DFT results

Li2SnSe3 (space group Cc) by a switching path (energies and Berry phases in r2SCAN+rVV10) => ideal switching field 42.0 MV/cm
BeTe (space group F-43m) by a symmetry test for polarity (on r2SCAN+rVV10's structure) => ideal switching field 0 MV/cm